DFT results

We ran PBEsol on a neutral Hf vacancy in ZrHfAsP (P-6m2, hexagonal) (supercell size: 32 atoms, reference: pure elements) and found that its ΔEf is 3.72 eV.